Simulation summary

When SrPd4GaSn2 in R-3m is calculated with r2SCAN, the field gradient Vzz (Sr) is -1.48 ×10²¹ V/m², the field gradient's asymmetry (Sr) is 0.00, the quadrupole coupling size (Sr) is 10.9 MHz, the highest NQR line (Sr) is 1.82 MHz, the field gradient Vzz (Ga) is -2.42 ×10²¹ V/m² and the field gradient's asymmetry (Ga) is 0.00.
We ran r²SCAN+rVV10 on defect stannite zinc indium selenide and found that its bulk modulus is 39 GPa.